First-principles data

In3GaAlN5 in R3m by DFT-r2SCAN → minimum optical phonon frequency ω_min at the Γ point (imaginary modes negative) 57.17 cm^-1
orthorhombic ScCoIr2B2 in Cccm by DFT-PBEsol → minimum optical phonon frequency ω_min at the Γ point (imaginary modes negative) -81.37 cm^-1
monoclinic CdZn5SSe5 in Cm, +1.2% shear strain between [001] and [010] by DFT-PBEsol → minimum optical phonon frequency ω_min at the Γ point (imaginary modes negative) 38.01 cm^-1
orthorhombic Mg2Cd3S4Se in Imm2 by DFT-r2SCAN → minimum optical phonon frequency ω_min at the Γ point (imaginary modes negative) 41.17 cm^-1, average high-frequency dielectric constant 4.833, zero-frequency electronic refractive index (directional average) 2.199
tetragonal CaPdGa2Pb in I4mm by HSE03 → minimum optical phonon frequency ω_min at the Γ point (imaginary modes negative) 61.22 cm^-1
monoclinic BaSr5SSe3Te2 in Cm by DFT-HSE06 → minimum optical phonon frequency ω_min at the Γ point (imaginary modes negative) 50.30 cm^-1
monoclinic RbAsH2 in Cm, on the lattice of CsAsH2 by DFT-r2SCAN → minimum optical phonon frequency ω_min at the Γ point (imaginary modes negative) 31.57 cm^-1
BaIn2PbCl6 in R3, on the lattice of SrIn2PbCl6 by DFT-PBEsol → minimum optical phonon frequency ω_min at the Γ point (imaginary modes negative) 31.47 cm^-1
MgAg2Al2 in C2/m, at 4.5 GPa by DFT-r2SCAN → minimum optical phonon frequency ω_min at the Γ point (imaginary modes negative) 69.35 cm^-1
hexagonal MoAlB4 in P6/mmm, -2.4% uniaxial strain along [1-100] by PET-OMat-S (machine-learned potential) → minimum optical phonon frequency ω_min at the Γ point (imaginary modes negative) 142.6 cm^-1
Ca6ZrSe8 in Fm-3m, -0.75% biaxial strain in the (001) plane by PET-MAD-S 1.6 (machine-learned potential) → minimum optical phonon frequency ω_min at the Γ point (imaginary modes negative) 70.18 cm^-1
Rb2InScS4 in P-3m1 by DFT-PBEsol → minimum optical phonon frequency ω_min at the Γ point (imaginary modes negative) 48.38 cm^-1, average high-frequency dielectric constant 5.750, zero-frequency electronic refractive index (directional average) 2.398, double refraction (n_e − n_o) -0.308
tetra-auricupride (AuCu) by PET-OMat-S (machine-learned potential) → minimum optical phonon frequency ω_min at the Γ point (imaginary modes negative) 147.2 cm^-1
rhombohedral CdZn4Se4Te in R3m, at 0.5 GPa by DFT-r2SCAN → minimum optical phonon frequency ω_min at the Γ point (imaginary modes negative) 25.00 cm^-1
tetragonal CdGeSe2 in P4/mmm by vdW-DF2 → minimum optical phonon frequency ω_min at the Γ point (imaginary modes negative) -121.1 cm^-1
orthorhombic Cd3ZnTe3S in Pmm2, +2% uniaxial strain along [001] by DFT-HSE06 → minimum optical phonon frequency ω_min at the Γ point (imaginary modes negative) 34.06 cm^-1
monoclinic Pb4ZnCuO6 in C2/m, on the lattice of Ba4ZnCuO6 by DFT-PBEsol → minimum optical phonon frequency ω_min at the Γ point (imaginary modes negative) -177.2 cm^-1
monoclinic SnSi2Ge3 in Cm, +2% biaxial strain in the (001) plane, other dimensions held by PET-OMAD-S (machine-learned potential) → minimum optical phonon frequency ω_min at the Γ point (imaginary modes negative) 66.94 cm^-1
Al2WMo in P4mm by PET-MAD-S 1.6 (machine-learned potential) → minimum optical phonon frequency ω_min at the Γ point (imaginary modes negative) 155.8 cm^-1
trigonal Hf2NbSe2Te4 in P3m1, +0.5% uniaxial strain along [11-20] by r²SCAN+D3(BJ) → minimum optical phonon frequency ω_min at the Γ point (imaginary modes negative) 18.16 cm^-1
TiMoCN in R-3m by DFT-PBEsol → minimum optical phonon frequency ω_min at the Γ point (imaginary modes negative) 72.92 cm^-1
tetragonal YPdZnGe2 in I-4m2 by DFT-r2SCAN → minimum optical phonon frequency ω_min at the Γ point (imaginary modes negative) 46.15 cm^-1
trigonal NiPd2In3 in P-3m1, on the lattice of Pd2PtIn3 by DFT-HSE06 → minimum optical phonon frequency ω_min at the Γ point (imaginary modes negative) 37.78 cm^-1
monoclinic Sr2Lu2Cu2Se3S3 in Cm, -1.5% uniaxial strain along [010] by DFT-PBEsol → minimum optical phonon frequency ω_min at the Γ point (imaginary modes negative) 49.40 cm^-1
cubic Mn3Si in Fm-3m by DFT-r2SCAN (remark: doubtful) → minimum optical phonon frequency ω_min at the Γ point (imaginary modes negative) 280.2 cm^-1
orthorhombic Ag2CdGeS2Se2 in Fmm2 by DFT-r2SCAN → minimum optical phonon frequency ω_min at the Γ point (imaginary modes negative) 27.92 cm^-1
rhombohedral LaPdCuZn in R3m, -1.2% biaxial strain in the (11-20) plane by DFT-HSE06 → minimum optical phonon frequency ω_min at the Γ point (imaginary modes negative) 82.65 cm^-1
tetragonal RbK2H2F in I4/mmm, +0.75% biaxial strain in the (001) plane by DFT-PBEsol → minimum optical phonon frequency ω_min at the Γ point (imaginary modes negative) 61.55 cm^-1, average high-frequency dielectric constant 2.588, zero-frequency electronic refractive index (directional average) 1.609, double refraction (n_e − n_o) 0.002
trigonal LaAuCdSb2 in P3m1 by DFT-PBEsol → minimum optical phonon frequency ω_min at the Γ point (imaginary modes negative) 51.09 cm^-1
BeZnCd4S6 in Cm by DFT-PBEsol → minimum optical phonon frequency ω_min at the Γ point (imaginary modes negative) 50.21 cm^-1, average high-frequency dielectric constant 6.101, zero-frequency electronic refractive index (directional average) 2.470
tetragonal MgAg2Cu in I4/mmm, +1.2% biaxial strain in the (110) plane by PET-OMAD-S (machine-learned potential) → minimum optical phonon frequency ω_min at the Γ point (imaginary modes negative) 86.45 cm^-1
rhombohedral SrNiF6 in R-3m, at 8 GPa by DFT-PBEsol → minimum optical phonon frequency ω_min at the Γ point (imaginary modes negative) -87.32 cm^-1